Simulation summary

According to DFT (PBEsol), K substituting for Cs in CsHF (space group C2/m) (1 in 8) has a substitution energy of 0.0 eV.

According to r2SCAN+D3(BJ)-ATM, Se substituting for Cl in KClF2 (space group R-3m) (1 in 8) has a substitution energy of 0.6 eV.

According to DFT (PBEsol), a Hf atom occupying a Nb lattice site in cubic niobium-three-tin (1 in every 24 substituted) has a substitution energy of 0.0 eV.

According to hybrid DFT (HSE06), a Hf atom occupying a vanadium lattice site (site 1 of 2) in tetragonal tantalum niobium vanadium carbide (Ta3NbV2C6) (space group P4mm, No. 99) (1 in every 8 substituted) has a substitution energy of -1.3 eV.

According to rMS-RPBEl, a Re atom occupying a W lattice site (site 3 of 3) in rhombohedral tungsten aluminum carbide (W5Al2C3) (space group R-3m, No. 166) (1 in every 20 substituted) (remark: doubtful: it includes the strain energy of another functional's geometry) has a substitution energy of 0.2 eV.

According to SCAN+rVV10, a Pb atom occupying a Ga lattice site in rhombohedral intermetallic YPt4GaAl2 (space group R-3m, No. 166) (1 in every 4 substituted) (remark: doubtful: it includes the strain energy of another functional's geometry) has a substitution energy of 3.6 eV.

According to DFT (PBEsol), a Sn atom occupying a Ga lattice site in 2H delafossite copper(I) gallium oxide (1 in every 8 substituted) has a substitution energy of 2.4 eV.

According to DFT (r2SCAN), a Sn atom occupying a Si lattice site (next to 1 C) in orthorhombic GeSi6C (space group Amm2, No. 38) (1 in every 24 substituted) has a substitution energy of 0.8 eV.

At the MACE-MPA-0 (machine-learned potential) level, Ga substituting for Ti in TiRh3 (space group Pm-3m) (1 in 8) shows a substitution energy of 1.3 eV.

At the DFT (r2SCAN) level, an O atom occupying a S lattice site (6-fold site) in orthorhombic barium hafnium sulfide (BaHfS3) (space group Cmmm, No. 65) (1 in every 18 substituted) shows a substitution energy of -2.6 eV.

According to PET-OMat-S (machine-learned potential), a vanadium atom occupying a Si lattice site in Mn5Si3-type pentaniobium trisilicide (1 in every 12 substituted) has a substitution energy of 2.1 eV.

At the mBEEF level, an Ag atom occupying an In lattice site in tetragonal intermetallic Ca5In (space group P4/mmm, No. 123) (1 in every 4 substituted) (remark: doubtful: it includes the strain energy of another functional's geometry) shows a substitution energy of 0.5 eV.